Computed values

| compound | symmetry | system | method | remark | result |
|---|---|---|---|---|---|
| CeMn₃B₂ | P6/mmm, #191 | - | SOGGA | - | volume per atom 11.3 Å³ per atom |
| FePd6Ni2 | Fmmm | +1.2% biaxial strain in the (001) plane | PET-OMat-S (machine-learned potential) | - | volume per atom 14.1 Å³ per atom |
| Ti₅Co₄Cu | P4/mmm, #123 | - | r2SCAN | doubtful: it includes the strain energy of another functional's geometry | formation enthalpy -0.33 eV/atom |
| RhSn₄ | P3₁21, #152 | at p = 1 GPa | PBEsol | - | N(E) within ~0.4 eV of E_F 0.331 states/eV per atom |
| 1T-NbS₂ | - | uniaxial strain ε = -1.2% along [11̄00] | GFN1-xTB (tight binding) | - | volume per atom 15.2 Å³ per atom |
| MgZn5S4Se2 | P3m1 | at 2 GPa | BLYP | - | direction-averaged hole mass m_h (harmonic mean) 0.426 m_e |
| PtTeO | P4/nmm, #129 | same cell size and shape as NiTeO | HSE06 | - | calculated band-gap energy 0.00 eV |
| KBiSe₂ | P4/mbm, #127 | - | SevenNet-0 (machine-learned potential) | - | C11 28.58 GPa; C12 6.32 GPa; C13 3.87 GPa; C33 62.26 GPa; C44 -4.29 GPa |
| La₂Ni₃ | Cmce, #64 | uniaxial strain ε = +1% along [001] | MS2 | - | calculated band-gap energy 0.00 eV |
| AgCu₂Sn₄ | C2/m, #12 | - | HSE06 | - | bulk modulus B 69 GPa |
| TaCr₅ | Cmmm, #65 | - | rev-vdW-DF2 | doubtful: it includes the strain energy of another functional's geometry | formation enthalpy 0.06 eV/atom |
| C14H8Fe2N6O4S4 | P-1 | at 8 GPa | DD-RSH-CAM | - | calculated band-gap energy 3.41 eV |
| Y₂FeC₂ | C2/m, #12 | - | PET-OMat-S (machine-learned potential) | - | bulk modulus B 104 GPa |
| Hg3SnSe2Te2 | P4mm | - | PET-OMat-S (machine-learned potential) | doubtful: it relaxed to a cell whose proportions differ from the given one's by over 8%; without LO-TO splitting | highest phonon wavenumber at q = 0 (without LO–TO splitting) 163 cm^-1 |
| MoTiSe₄ | Cmmm, #65 | - | LDA | - | formation enthalpy -0.62 eV/atom |
| Zr₃In₂S₆ | C2/m, #12 | -1.5% equibiaxial strain in (010) | PET-OMAD-S (machine-learned potential) | - | volume per atom 22.1 Å³ per atom |
| La₅AgS₈ | I4̄, #82 | +1.6% equibiaxial strain in (100) | r²SCAN0 | - | calculated band-gap energy 3.37 eV |
| MgHg2S3 | Cm | - | r2SCAN | - | m_e* 0.11 m_e |
| ScAgZn4 | P63mc | - | r²SCAN-L | - | volume per atom 16.0 Å³ per atom |
| Rb2SnPbAsBi | Cm | - | HSE06 | - | formation enthalpy -0.32 eV/atom |
| C₇H₇NO₂S₄ | P2₁/c, #14 | - | r²SCAN+D3(BJ) | - | calculated band-gap energy 1.50 eV |
| TiVGe₄ | F222, #22 | +1.6% equibiaxial strain in (001) | r2SCAN | - | N(E) within ~0.2 eV of E_F 0.445 states/eV per atom; total energy per atom referenced to zero strain 5.225 meV atom⁻¹; ⟨σ_∥⟩ (tension positive) 3.495 GPa |
| Fe3Ni | P2/m | - | PBEsol+DMFT | - | maximum dynamically screened moment of a d shell in the paramagnetic state 1.893 μ_B; highest instantaneous on-site magnetic moment of the d electrons 2.402 μ_B |
| Co₃Al₂Si | P4/mmm, #123 | spin polarisation off | mBEEF | - | N(E) within ~0.4 eV of E_F 0.584 states/eV per atom |
| PbSnCd2Se4 | R3m | - | r2SCAN | - | D_calc 7.028 g cm⁻³; mean nearest-neighbour distance 2.923 angstrom; length of lattice vector a 4.168 angstrom; c-axis length 40.83 angstrom; mean Cd-site bond distance (CN = 6) 2.877 angstrom |
| Zn₂STe | R3m, #160 | - | HSE06 | - | calculated minimum vertical band gap 1.195 eV |
| Ti4Mn3Fe | P4/mmm | +1% biaxial strain in the (100) plane | PBEsol | - | volume per atom 12.8 Å³ per atom |
| ZrV₂WN₂ | Pmma, #51 | - | r2SCAN | - | volume per atom 11.8 Å³ per atom |
| Cs₂NaSbClF₅ | I4mm, #107 | - | HSE06 | - | volume per atom 21.6 Å³ per atom |
| V₈Re | I4/mmm, #139 | - | r2SCAN | - | volume per atom 13.4 Å³ per atom |
| MnFePtNi | Pmmm, #47 | - | PET-OMat-S (machine-learned potential) | - | G_H 114.1 GPa; Hill-averaged Young's modulus 295.8 GPa; Poisson's ratio (Voigt–Reuss–Hill average) 0.297; longitudinal sound speed in the polycrystalline material 5.574 km s⁻¹; v_t (polycrystal) 2.997 km s⁻¹; Debye temperature from elastic constants 436.1 K |
| VRhCoIr | Pmmm, #47 | -1.6% equibiaxial strain in (001) | r2SCAN | - | N(E) within ~0.2 eV of E_F 0.525 states/eV per atom; ⟨v_F⟩ 4.554 10⁵ m/s; ⟨σ_∥⟩ (tension positive) -9.108 GPa |